DFT results

Compound; Symmetry; Method; Remark; Result
tetragonal Cu4Au4In; I4/m, No. 87; r2SCAN meta-GGA; -; "unscreened plasma energy of the conduction electrons 6.85 eV; smallest eigenvalue of the unscreened plasma frequency tensor 6.04 eV; plasmonic quality factor −ε_1/ε_2 at 633 nm 1.4; fraction of incident sunlight absorbed by an opaque specimen 23 %; luminous transmittance T_lum for a 10 nm thin film 37 %; energy width ΔE of the hyperbolic window 0.00 eV"
α-Hf2O(PO4)2; -; r²SCAN + spin-orbit coupling; -; "VB spin splitting 0.00 meV; valence-band spin-splitting coefficient α 0.00 eV Å; conduction band spin-splitting energy 0.00 meV; spin-splitting parameter α of the conduction band 0.00 eV Å"
cubic Zr(BH4)4; P-43m, No. 215; r²SCAN+rVV10; -; "distance between the nearest boron and hydrogen atoms 1.19 Å; distance between the nearest zirconium and hydrogen atoms 2.14 Å"
trigonal Li2CeN2; P-3m1, No. 164; r2SCAN meta-GGA; -; VB1–VB2 splitting 0.71 eV
monoclinic Na8AuHg2; C2/m, No. 12; r2SCAN meta-GGA; -; "ε_2 at 3 eV excluding the intraband (Drude) term 1.4; ε_2 at 5 eV excluding the intraband (Drude) term 1.6"
Sn2Te2Se; R-3m; r²SCAN+rVV10; -; "volume-normalized absorption cross section of a small nanosphere in water (400–700 nm) 12 μm²/μm³; volume-normalized absorption cross section of a small nanosphere in water (700–1350 nm) 7.2 μm²/μm³"
HfPtCu; Cmcm; r2SCAN meta-GGA; -; "elastic constant C11 264 GPa; elastic constant C12 147 GPa; elastic constant C13 144 GPa; elastic constant C22 253 GPa; elastic constant C23 134 GPa; elastic constant C33 288 GPa"
tetragonal ordered Ba0.2Ca0.8Au; P4/mmm, No. 123; r2SCAN meta-GGA; metallic, and in good metals electrons carry most of the heat; "B/G 2.54; v_l 3.02 km s⁻¹; speed of sound (transverse waves) 1.53 km s⁻¹; v_m 1.72 km s⁻¹; Debye temperature (Θ_D) 175 K; κ_L,min 0.40 W m⁻¹ K⁻¹"
monoclinic Th(SeO3)2; P2_1/c, No. 14; r2SCAN meta-GGA; -; formation energy -1.97 eV atom⁻¹
cubic Fr2TlAlCl6; Fm-3m, No. 225; r²SCAN+rVV10; -; formation energy -1.96 eV atom⁻¹
tetragonal ZrPt2; I4/mmm, No. 139; r2SCAN meta-GGA; -; "average QTAIM atomic volume of Zr 12.0 Å^3; average QTAIM atomic volume of Pt 20.2 Å^3"
rock-salt NaH; -; GW (G0W0 from r²SCAN); -; "calculated lowest direct bandgap 7.67 eV; Z(VBM) 0.77; quasiparticle weight at the conduction band minimum 0.83"
rhombohedral Zn2GaSbO6; R3, No. 146; r2SCAN meta-GGA; -; "3d-projected electron count per Zn site in the occupied bands 9.9; band center ε_3d − E_VBM of occupied Zn states -4.16 eV; 4s-projected electron count per Ga site in the occupied bands 0.5; band center ε_4s − E_VBM of occupied Ga states -6.16 eV; 4p-projected electron count per Ga site in the occupied bands 0.8; band center ε_4p − E_VBM of occupied Ga states -4.27 eV"
triclinic CsPb2InBr8; P-1, No. 2; r²SCAN+rVV10; -; formation energy -1.21 eV atom⁻¹
Ba2MgAgAu; P4/nmm; r2SCAN meta-GGA; -; "luminous transmittance T_lum for a 10 nm thin film 50 %; energy width ΔE of the hyperbolic window 0.00 eV; mean ε2 over 800–2500 nm (interband only, no Drude term) 33"
orthorhombic Pd5In2Al; Pbam, No. 55; r2SCAN meta-GGA; -; "3p-projected electron count per Al site in the occupied bands 2.1; Al 3p-band center vs. E_F (occupied states) -3.84 eV"